Relaxed structures from a DFT study of the reaction Co(tmeda)Cl2* → Co(CH3N(CH2)CH2CH2N(CH3)CH3)Cl2* + H* on Co/Si-terminated CoSi(100) precovered with 3.8 I per nm²

They can include metastable forms and reference structures, such as a clean host or a free molecule. Learned potentials proposed many of the starting structures, and made any amorphous part.

A slab (Co64I6Si64), relaxed in rev-vdW-DF2 with the first 64 atoms held:
134
Lattice="12.4992 0 0 0 12.4992 0 0 0 25" pbc="T T F"
Co 0 2.219 6
Co 6.25 2.219 6
Co 3.125 5.344 6
Co 9.374 5.344 6
Co 0 8.469 6
Co 6.25 8.469 6
Co 3.125 11.594 6
Co 9.374 11.594 6
Si 0.983 0 6.055
Si 7.232 0 6.055
Si 4.107 3.125 6.055
Si 10.357 3.125 6.055
Si 0.983 6.25 6.055
Si 7.232 6.25 6.055
Si 4.107 9.374 6.055
Si 10.357 9.374 6.055
Si 4.687 0.58 6.874
Si 10.937 0.58 6.874
Co 2.468 1.562 6.929
Co 8.718 1.562 6.929
Si 1.562 3.704 6.874
Si 7.812 3.704 6.874
Co 5.593 4.687 6.929
Co 11.842 4.687 6.929
Si 4.687 6.829 6.874
Si 10.937 6.829 6.874
Co 2.468 7.812 6.929
Co 8.718 7.812 6.929
Si 1.562 9.954 6.874
Si 7.812 9.954 6.874
Co 5.593 10.937 6.929
Co 11.842 10.937 6.929
Co 4.687 2.468 8.21
Co 10.937 2.468 8.21
Co 1.562 5.593 8.21
Co 7.812 5.593 8.21
Co 4.687 8.718 8.21
Co 10.937 8.718 8.21
Co 1.562 11.842 8.21
Co 7.812 11.842 8.21
Si 0.58 1.562 8.264
Si 6.829 1.562 8.264
Si 3.704 4.687 8.264
Si 9.954 4.687 8.264
Si 0.58 7.812 8.264
Si 6.829 7.812 8.264
Si 3.704 10.937 8.264
Si 9.954 10.937 8.264
Co 5.344 0 9.139
Co 11.594 0 9.139
Si 3.125 0.983 9.084
Si 9.374 0.983 9.084
Co 2.219 3.125 9.139
Co 8.469 3.125 9.139
Si 0 4.107 9.084
Si 6.25 4.107 9.084
Co 5.344 6.25 9.139
Co 11.594 6.25 9.139
Si 3.125 7.232 9.084
Si 9.374 7.232 9.084
Co 2.219 9.374 9.139
Co 8.469 9.374 9.139
Si 0 10.357 9.084
Si 6.25 10.357 9.084
Co 0.019 2.22 10.427
Co 6.262 2.223 10.422
Co 3.141 5.344 10.414
Co 9.393 5.348 10.422
Co 0.013 8.467 10.413
Co 6.264 8.467 10.419
Co 3.138 11.588 10.424
Co 9.384 11.595 10.421
Si 4.113 3.12 10.495
Si 10.366 3.118 10.482
Si 0.987 6.24 10.488
Si 7.242 6.25 10.48
Si 4.109 9.372 10.482
Si 10.359 9.367 10.486
Si 0.982 12.49 10.486
Si 7.238 12.496 10.49
Si 10.949 0.55 11.333
Si 4.689 0.57 11.307
Co 2.49 1.526 11.307
Co 8.727 1.546 11.322
Si 1.574 3.68 11.308
Si 7.825 3.683 11.326
Co 5.607 4.667 11.322
Co 11.87 4.657 11.334
Si 4.697 6.802 11.321
Si 10.952 6.809 11.32
Co 2.474 7.785 11.32
Co 8.737 7.797 11.339
Si 1.57 9.921 11.327
Si 7.819 9.945 11.327
Co 5.608 10.916 11.303
Co 11.845 10.913 11.321
Co 4.751 2.497 12.63
Co 10.977 2.466 12.584
Co 1.619 5.598 12.602
Co 7.859 5.606 12.58
Co 4.718 8.722 12.582
Co 10.973 8.736 12.601
Co 1.588 11.829 12.585
Co 7.856 11.887 12.623
Si 6.851 1.538 12.817
Si 9.963 4.637 12.792
Si 3.723 4.654 12.812
Si 0.568 7.761 12.789
Si 6.833 7.766 12.793
Si 9.943 10.888 12.794
Si 0.593 1.505 12.852
Si 3.717 10.883 12.851
Co 2.21 3.048 13.405
Co 5.316 12.443 13.411
Si 3.208 0.92 13.461
Si 9.48 0.93 13.549
Co 8.502 3.008 13.483
Si 0.11 4.024 13.538
Si 6.374 4.062 13.546
Co 5.372 6.128 13.474
Co 11.588 6.144 13.458
Si 3.229 7.159 13.534
Si 9.482 7.162 13.54
Co 2.232 9.229 13.483
Co 8.424 9.296 13.483
Si 0.088 10.276 13.539
Si 6.319 10.323 13.457
Co 11.608 12.356 13.491
I 10.742 0.181 15.884
I 7.68 3.352 15.882
I 11.9 5.27 15.877
I 4.527 6.453 15.871
I 8.718 8.287 15.871
I 1.355 9.537 15.873
